Computed values

We ran r2SCAN on PdAl₆Ge₂ in P6̄2m and found that its ΔEf is -0.1 eV atom⁻¹. We ran LDA on Hf₄CN₃ in Pm3̄m and found that its ΔEf is -1.9 eV atom⁻¹. We ran MACE-MPA-0 (machine-learned potential) on CoNi₃Pd₂ in P3m1 and found that its ΔEf is 0.1 eV atom⁻¹. We ran r2SCAN on CaPtGeSi₂ in I4mm and found that its ΔEf is -0.6 eV atom⁻¹.